Computed values

Within r2SCAN, intermetallic Ni3RhZn4 (space group Pmmm, #47) is found to have an ε′(633 nm) of -7.3 and an imaginary permittivity ε″ at 633 nm of 19. nickel copper germanide (Ni5CuGe3) (space group P63/mcm, #193) was studied in r2SCAN, where its ε′(633 nm) equals -0.04 and its imaginary permittivity ε″ at 633 nm equals 13. Within r2SCAN, barium gold silicide (BaAu2Si2) (space group P4/nmm, #129) is found to have an ε′(633 nm) of -2.9 and an imaginary permittivity ε″ at 633 nm of 13. uranium iron boride (UFe3B2) (space group P6/mmm, #191) was studied in r2SCAN, where its ε′(633 nm) equals -0.90 and its imaginary permittivity ε″ at 633 nm equals 27. Within r2SCAN, Ti2PdZn (space group I4/mmm) is found to have an ε′(633 nm) of -1.9 and an imaginary permittivity ε″ at 633 nm of 14. Within r2SCAN, intermetallic ScIrGa (space group P-62m, #189) is found to have an ε′(633 nm) of -1.9 and an imaginary permittivity ε″ at 633 nm of 11. Within r2SCAN, intermetallic Y2Mg3Ni2 (space group Cmmm, #65) is found to have an ε′(633 nm) of -11 and an imaginary permittivity ε″ at 633 nm of 18. Within r2SCAN, intermetallic Mg2RhPd (space group Fm-3m, #225) is found to have an ε′(633 nm) of -7.9 and an imaginary permittivity ε″ at 633 nm of 17. Within r2SCAN, calcium platinum boride (Ca3Pt7B2) (space group R-3m, #166) is found to have an ε′(633 nm) of -8.6 and an imaginary permittivity ε″ at 633 nm of 18. Within r2SCAN, zirconium silver carbide (Zr3AgC) (space group Cmcm, #63) is found to have an ε′(633 nm) of -3.5 and an imaginary permittivity ε″ at 633 nm of 17. intermetallic Y2RhGa3 (space group Cm, #8) was studied in r2SCAN, where its ε′(633 nm) equals -2.1 and its imaginary permittivity ε″ at 633 nm equals 18. Within r²SCAN+U, silver copper manganese oxide (AgCu3Mn4O12) (space group Im-3, #204) is found to have an ε′(633 nm) of 8.9 and an imaginary permittivity ε″ at 633 nm of 4.5. intermetallic Sr3Ga2Al4 (space group C2/m, #12) was studied in r2SCAN, where its ε′(633 nm) equals 4.5 and its imaginary permittivity ε″ at 633 nm equals 26. ordered BaCu2Sb1.5As0.5 (space group P-4m2, #115) was studied in r2SCAN, where its ε′(633 nm) equals 6.5 and its imaginary permittivity ε″ at 633 nm equals 5.7. Within r2SCAN, intermetallic FeIr2 (space group P-3m1, #164) is found to have an ε′(633 nm) of -18 and an imaginary permittivity ε″ at 633 nm of 29. Within r2SCAN, ruthenium rhodium gallium silicide (RuRhGaSi) (space group F-43m, #216) is found to have an ε′(633 nm) of 4.4 and an imaginary permittivity ε″ at 633 nm of 16. SrLaCuSi3 (space group Fmmm) was studied in r2SCAN, where its ε′(633 nm) equals 10 and its imaginary permittivity ε″ at 633 nm equals 13. cesium copper gold bromide (Cs2Cu2AuBr6) (space group C2/m, #12) was studied in r²SCAN+rVV10, where its ε′(633 nm) equals 3.8 and its imaginary permittivity ε″ at 633 nm equals 1.6. Within r2SCAN, niobium rhenium silicide (NbReSi) (space group Ima2, #46) is found to have an ε′(633 nm) of 19 and an imaginary permittivity ε″ at 633 nm of 29. intermetallic MgPtAu2 (space group I-4m2, #119) was studied in r2SCAN, where its ε′(633 nm) equals -7.4 and its imaginary permittivity ε″ at 633 nm equals 18. Within r2SCAN, MgAu6Ge2 (space group C2/m) is found to have an ε′(633 nm) of -11 and an imaginary permittivity ε″ at 633 nm of 18. Within r2SCAN, intermetallic Sc4RhPd5 (space group C2/m, #12) is found to have an ε′(633 nm) of -0.95 and an imaginary permittivity ε″ at 633 nm of 16. intermetallic La5NiAg4 (space group P4/mmm, #123) was studied in r2SCAN, where its ε′(633 nm) equals -2.7 and its imaginary permittivity ε″ at 633 nm equals 14. Within r2SCAN, magnesium silicide (MgSi) (space group P21/m, #11) is found to have an ε′(633 nm) of 8.4 and an imaginary permittivity ε″ at 633 nm of 20. Within r2SCAN, intermetallic Ca6Pd5Au (space group Immm, #71) is found to have an ε′(633 nm) of -12 and an imaginary permittivity ε″ at 633 nm of 8.0. Dy9Sb5O5 (space group P4/n, #85) was studied in r2SCAN, where its ε′(633 nm) equals 11 and its imaginary permittivity ε″ at 633 nm equals 4.2. intermetallic TiCo2Pt (space group P4/mmm, #123) was studied in r2SCAN, where its ε′(633 nm) equals 15 and its imaginary permittivity ε″ at 633 nm equals 56. Within r2SCAN, intermetallic BaRh (space group Pnma, #62) is found to have an ε′(633 nm) of 4.6 and an imaginary permittivity ε″ at 633 nm of 20. Y2Ni4RhSi3 (space group P-4m2) was studied in r2SCAN, where its ε′(633 nm) equals -3.9 and its imaginary permittivity ε″ at 633 nm equals 18. Within r2SCAN, intermetallic Sc4PdPtCu2 (space group R-3m, #166) is found to have an ε′(633 nm) of -4.0 and an imaginary permittivity ε″ at 633 nm of 5.9. intermetallic AgAu2Cd4 (space group R-3m, #166) was studied in r2SCAN, where its ε′(633 nm) equals -18 and its imaginary permittivity ε″ at 633 nm equals 5.8. intermetallic SrCa4Rh (space group Immm, #71) was studied in r2SCAN, where its ε′(633 nm) equals -5.8 and its imaginary permittivity ε″ at 633 nm equals 5.5.